splitting of adsorbed N2 into 2 adsorbed nitrogen atoms on the molybdenum (110) surface carrying 5.3 CN species per square nanometer, 1.12 nm² cell
functional: RPBE//rev-vdW-DF2
remark: not checked against measurements; the layer rearranges into a higher form than its reference, and a lower one may exist
reaction energy E_rxn, non-interacting separate adsorbates: -1.88 eV

CH2OH* dissociation to CH2* + OH* over the Ru/Si-terminated CsCl-type RuSi(110) slab
functional: rev-vdW-DF2
remark: not checked against measurements
reaction energy E_rxn, non-interacting separate adsorbates: -0.46 eV

a-SiO2 with an OH site density of 4.1 sites/nm², reaction O-H* + SiH3Cl → O-SiH2Cl* + H2, 1.45 nm² cell
functional: HSE06-D3(BJ)//r²SCAN+rVV10
remark: not checked against measurements; one patch of a glass that a learned potential made; the slab has a lower form
adsorbed-product state energy with respect to the isolated reactants: -0.92 eV
ΔE_r for non-interacting reactants going to non-interacting products: -0.85 eV
reaction energy including product desorption, relative to the separated reactants, with the surface annealed: -1.05 eV
E_des of the gaseous product: 0.07 eV

the reaction Ru(dmbd)(CO)3* + O* → Ru(CH3C(CH)C(CH2)CH3)(CO)3* + OH* on Ru(10-11), dmbd: 2,3-dimethylbutadiene
functional: RPBE//rev-vdW-DF2
remark: this method puts whole depositions too far uphill
reaction energy E_rxn, non-interacting separate adsorbates: 0.07 eV

silicon-rich amorphous SiN:H network in which H makes up 13% of the atoms (Si52N56H16 cell), reaction Si-H + HF → Si-F + H2 of one molecule with one Si-H bond, at one 1.47 Å bond picked for a low transition state, with the attacked Si bonded to 1 H and 3 N, and the leaving H to 1 Si
functional: rev-vdW-DF2 on r²SCAN+rVV10 geometries
remark: the same calculation in r2SCAN+rVV10 missed its lab check on reaction energies; the glass is a bond-switching model
energy change on reaction (starting from the free gas and the empty glass, by-product lost to the gas phase, negative if energetically favoured): -1.28 eV

amorphous Si3N4 with 4.3 NH2 and 4.3 NH per 100 Å² of surface, reaction NH2* + pyrrole → NC4H4* + NH3, 1.16 nm² cell
functional: r²SCAN+rVV10
remark: not checked against measurements; its edge-sharing tetrahedra may be unusually reactive; one patch of a glass that a learned potential made; the slab has a lower form
adsorbed-product state energy with respect to the isolated reactants: -0.55 eV
ΔE_r for non-interacting reactants going to non-interacting products: -0.33 eV
E_des of the gaseous product: 0.22 eV

splitting of chemisorbed SiBr3Cl into adsorbed SiBr2Cl and a bromine adatom on Si-terminated WSi2(112) with the tetragonal structure
functional: rev-vdW-DF2
remark: not checked against measurements
reaction energy E_rxn, non-interacting separate adsorbates: -1.65 eV

amorphous HfO2 with 6.7 OH per nm², reaction [C2H5O]* + Hf(NMe2)4 → NMe2* + [C2H5O]Hf(NMe2)3 (Hf(NMe2)4 = tetrakis(dimethylamido)hafnium) at a full inhibitor layer of ethanol (bound by EtOH + OH* → C2H5O* + H2O; 5.9 per nm²), less one molecule per cell,, 1.19 nm² cell
functional: optB88-vdW//r²SCAN+rVV10
remark: not checked against measurements; one patch of a glass that a learned potential made
adsorbed-product state energy with respect to the isolated reactants: -0.82 eV
ΔE_r for non-interacting reactants going to non-interacting products: 0.27 eV